Computed values

* Cl atom elimination from NbFCl4 upon gas-phase electron capture to leave the NbFCl3⁻ anion: ωB97M-V//ωB97X-D3(BJ) (remark: not checked against measurements) thermochemical threshold Eth(0 K) 0.51 eV
* electron-induced loss of a singly charged fluorine cation from gas-phase IrF3(OH) leaving neutral IrF2(OH) and 2 free electrons: ωB97M-V//ωB97X-D3(BJ) (remark: not checked against measurements) thermochemical threshold Eth(0 K) 21.11 eV
* gas-phase dissociative electron attachment e⁻ + ZnEtF → ZnF⁻ + C2H5: PBE0-D3(BJ)//ωB97X-D3(BJ) (remark: not checked against measurements) thermochemical threshold Eth(0 K) 1.00 eV
* polar dissociation of an isolated HfClBr molecule to HfCl⁺ and Br⁻ by electron impact: ωB97M-V//ωB97X-D3(BJ) (remark: not checked against measurements; spin-contaminated) thermochemical threshold Eth(0 K) 8.24 eV
* the gas-phase ion-pair formation e⁻ + Si(NEtMe)(OMe)2 → Si(NEtMe)(OMe)⁺ + OCH3⁻ + e⁻: PBE0-D3(BJ)//ωB97X-D3(BJ) (remark: not checked against measurements) thermochemical threshold Eth(0 K) 9.07 eV
* H atom elimination from SiH2I upon gas-phase electron capture to leave the SiHI⁻ anion: B2GP-PLYP-D3(BJ)//ωB97X-D3(BJ) (remark: not checked against measurements) thermochemical threshold Eth(0 K) 1.05 eV
* electron-induced loss of a singly charged hydrogen cation from gas-phase CF3CHFCHF2 leaving neutral CHF2CFCF3 and 2 free electrons, parent molecule: 1,1,1,2,3,3-hexafluoropropane: ωB97M-V//ωB97X-D3(BJ) thermochemical threshold Eth(0 K) 17.74 eV
* gas-phase dissociative attachment (e + Li(O2CH) → O2CH + Li⁻): r2SCAN-D4//ωB97X-D3(BJ) (remark: not checked against measurements) thermochemical threshold Eth(0 K) 4.52 eV